According to r2SCAN, interphase-boundary diffusion of In along the coincidence-matched Cu(111)/Ru(0001) interface (matched at 13:12 surface cells, rotated by 16.1°, Ru strained by -2.7% and -2.7%) (remark: this method missed its lab check; an idealized interface) has a segregation energy referenced to the solute's lowest-energy site in bulk Cu (negative values favor segregation) of -0.32 eV.
At the PBEsol level, Al in fcc Cu: grain-boundary diffusion, Σ9 (114)[1-10] symmetric tilt (remark: the same calculation in r2SCAN missed its lab check) shows a segregation energy referenced to the solute's lowest-energy site in bulk Cu (negative values favor segregation) of -0.11 eV.